{"compound": "tetragonal Mn7Ge2Si(001) slab", "space_group": "I4/mmm", "system": "slab: large", "method": "learned potential, on a structure that it relaxed and DFT didn't", "MLIP adsorption energy of C (MLIP-relaxed structure, no DFT relaxation) [eV]": 3.19, "MLIP adsorption energy of O (MLIP-relaxed structure, no DFT relaxation) [eV]": 0.23, "ΔE_C* − ΔE_O* (ML potential, geometry relaxed by the same potential and not by DFT) [eV]": 2.95}
{"compound": "orthorhombic RhNiSb2(010) slab", "space_group": "Pnnm", "system": "slab: large", "method": "learned potential, on a structure that it relaxed and DFT didn't", "MLIP adsorption energy of C (MLIP-relaxed structure, no DFT relaxation) [eV]": 3.94, "MLIP adsorption energy of CH3 at the MLIP-relaxed geometry, without DFT relaxation [eV]": 0.70, "C adsorption energy minus CH3 adsorption energy from a machine-learned potential (geometry optimised with that potential, not DFT) [eV]": 3.24}
{"compound": "monoclinic Pd5Se4(010) slab", "space_group": "P2_1/c", "system": "slab: large", "method": "learned potential, on a structure that it relaxed and DFT didn't", "MLIP adsorption energy of C (MLIP-relaxed structure, no DFT relaxation) [eV]": 4.05, "MLIP adsorption energy of CH3 at the MLIP-relaxed geometry, without DFT relaxation [eV]": 0.85, "C adsorption energy minus CH3 adsorption energy from a machine-learned potential (geometry optimised with that potential, not DFT) [eV]": 3.21}
{"compound": "tetragonal BePt2Fe(102) slab", "space_group": "P4/mmm", "system": "slab: large", "method": "learned potential, on a structure that it relaxed and DFT didn't", "MLIP adsorption energy of C (MLIP-relaxed structure, no DFT relaxation) [eV]": 2.72, "MLIP adsorption energy of O (MLIP-relaxed structure, no DFT relaxation) [eV]": -0.45, "ΔE_C* − ΔE_O* (ML potential, geometry relaxed by the same potential and not by DFT) [eV]": 3.17}
{"compound": "cubic In2PdNi(110) slab", "space_group": "Fm-3m", "system": "slab: large", "method": "learned potential, on a structure that it relaxed and DFT didn't", "MLIP adsorption energy of C (MLIP-relaxed structure, no DFT relaxation) [eV]": 3.59, "MLIP adsorption energy of CH3 at the MLIP-relaxed geometry, without DFT relaxation [eV]": 1.09, "C adsorption energy minus CH3 adsorption energy from a machine-learned potential (geometry optimised with that potential, not DFT) [eV]": 2.50}
{"compound": "orthorhombic Mg5N3(010) slab", "space_group": "Cmcm", "method": "learned potential, on a structure that it relaxed and DFT didn't", "MLIP adsorption energy of C (MLIP-relaxed structure, no DFT relaxation) [eV]": 2.63}